Computed values

Formula, System, Theory, Remark, "Hf 4f7/2 binding energy (referenced to the vacuum level of the adsorbate-free surface, calibrated to one measured line) [eV]"
"HfO2(-111) (monoclinic, hydroxylated, 2.3 terminal OH nm⁻² + 2.3 bridging OH nm⁻²)", "surface Hf atom (bonded to 6 O, and to F of the adsorbate; 1.6 Å below the adsorbate-free surface's top heavy atom; one of 2 alike) beside intact adsorbed SiF4, coverage 0.76 per nm²", PBEsol ΔSCF on r2SCAN+rVV10 geometries, "its lab check passed, but had no case like this; its calibration, in a metal, may not carry over; less sure for a transition metal in a compound", 21.28
"hydroxylated α-cristobalite SiO2(101) (single silanols, 4.9 OH/nm²)", "Hf atom (in CH4Cl2HfN; bonded to N and 2 Cl, and to 2 O of the surface) of the adsorbed product of the step O-HfCl3* + MeNH2 → O-HfCl2(NHMe)* + HCl (earlier: HfCl4 binds at O-H and loses Cl as HCl), coverage 0.61 per nm²", HSE06 ΔSCF on r2SCAN+rVV10 geometries, "its lab check passed, but had no case like this; its calibration, in a metal, may not carry over; the product may have lower forms; less sure for a transition metal in a compound", 22.86